ruthenium thermal ALD on the Ru(0001) surface by alternating Ru(Me-amd)2(CO)₂ and B₂H₆ pulses, doses: 10 Pa for 2 s then 100 Pa for 10 s, with 5 s purges, Me-amd: N,N'-dimethylacetamidinate by a mean-field microkinetic model on r2SCAN+rVV10//rev-vdW-DF2 (worse than guessing on published processes) (remark: this model missed its lab check; the model has no sink for the precursor's carbon, so any that stays limits growth; no growth of Ru, with solid B favoured; that may be false, as this functional puts deposition too far uphill) → net areal density of Ru atoms added per cycle at 200 °C 0.00 atoms/nm², net areal density of Ru atoms added per cycle at 300 °C 0.00 atoms/nm², net areal density of Ru atoms added per cycle at 400 °C 0.00 atoms/nm²